Calculated properties

At the r2SCAN level, ScMoF6 (Fm-3m) shows a total magnetic moment per atom of 0.00 μB/atom.
At the r2SCAN level, Ni2MnLa (P4/mmm) shows a total magnetic moment per atom of 0.06 μB/atom.
According to r2SCAN, CuNb3 (Pm-3n) (remark: the magnetic order is undecided) has a total magnetic moment per atom of 0.13 μB/atom.
At the HSE06 level, V2BeO6 (P3212) shows a total magnetic moment per atom of 0.00 μB/atom.
According to r2SCAN, Ba2Tl2GeSe5 (I4/m) has a total magnetic moment per atom of 0.00 μB/atom.
According to r2SCAN, CuLa2SiN4 (P-1) (remark: the magnetic order is undecided) has a total magnetic moment per atom of 0.01 μB/atom.
According to r²SCAN+U, V5O8 (Pbca) has a total magnetic moment per atom of 0.69 μB/atom.
At the r²SCAN+U level, MnPtO3 (R3c) shows a total magnetic moment per atom of 0.00 μB/atom.